First-principles data

According to r2SCAN+rVV10, (Be, Hf) co-doped layered hexagonal GaN with 8.33% Be and 8.33% Hf on the cation sites, layers held flat (zero external stress, random alloy modelled by one Ga40Be4Hf4N48 SQS) has an effective coordination number of N of 3.4 and a mean bond length of N of 1.924 Å.
At the r2SCAN+rVV10 level, (Ca, Sn) co-doped layered hexagonal AlN with 25% Ca and 25% Sn on the cation sites, layers held flat (zero external stress, random alloy modelled by one Al24Ca12Sn12N48 SQS) shows an effective coordination number of N of 3.8 and a mean bond length of N of 2.047 Å.
According to r2SCAN+rVV10, zinc blende GaN with Sr on 4.17% of the cation sites and Ge on 4.17% of the cation sites (stress-free, one quasi-random Ga44Sr2Ge2N48 cell) has an effective coordination number of N of 3.9 and a mean bond length of N of 1.947 Å.